Computed values

V4WC5 (space group P-6m2), using the WMo4C5 cell parameters by HISS => average DOS within approximately ±0.2 eV of the Fermi level 0.130 states/eV per atom, DOS spin polarization near EF 78.29 %, largest on-site spin moment 1.139 Bohr magnetons
A15 PtCr3 by DFT-LDA => average DOS within approximately ±0.2 eV of the Fermi level 1.436 states/eV per atom
InCuPd4 (space group P3m1) by HSE06 hybrid DFT => average DOS within approximately ±0.2 eV of the Fermi level 0.460 states/eV per atom, DOS spin polarization near EF -36.49 %
Sn3Al7 (space group C2/m) by HSEsol (remark: doubtful) => average DOS within approximately ±0.2 eV of the Fermi level 0.363 states/eV per atom
bcc titanium by vdW-DF3-opt1 => average DOS within approximately ±0.2 eV of the Fermi level 2.157 states/eV per atom, Fermi velocity averaged over the Fermi surface 3.150 10⁵ m/s
Ta2Ge (space group I4/mcm), on the lattice of Hf2Ge by HSE06 hybrid DFT => average DOS within approximately ±0.2 eV of the Fermi level 0.473 states/eV per atom
ordered Hf1.5Ti0.5Rh (space group P4/mmm) by DFT (PBEsol) => average DOS within approximately ±0.2 eV of the Fermi level 0.891 states/eV per atom, Voigt–Reuss–Hill shear modulus 59.66 GPa, Young's modulus E in the Hill approximation 159.1 GPa, C11 233.1 GPa, C12 139.8 GPa, C13 119.2 GPa
Hg5SSe4 (space group I4/mmm) by DFT (PBEsol) => average DOS within approximately ±0.2 eV of the Fermi level 0.472 states/eV per atom
Ti2Si (space group Immm) by DFT-LDA => average DOS within approximately ±0.2 eV of the Fermi level 0.760 states/eV per atom, Fermi velocity averaged over the Fermi surface 2.636 10⁵ m/s
InPd5 (space group R32) by HSE06 hybrid DFT => average DOS within approximately ±0.2 eV of the Fermi level 0.428 states/eV per atom, Voigt–Reuss–Hill shear modulus 42.75 GPa, Young's modulus E in the Hill approximation 117.7 GPa, C11 220.6 GPa, C12 141.2 GPa, C13 113.0 GPa
TaW2B2 (space group P4/mbm) by LAK => average DOS within approximately ±0.2 eV of the Fermi level 0.432 states/eV per atom
Mo4PdSi5 (space group P4/mmm), on the lattice of Ru4PdSi5 by r2SCAN meta-GGA (remark: doubtful) => average DOS within approximately ±0.2 eV of the Fermi level 0.860 states/eV per atom